First-principles data

Within vdW-DF-cx, the (10-10) surface plane of hexagonal Al3PAs2 [P63mc, #186] (d_slab = 10.3 Å) is found to have an electron affinity of 3.96 eV.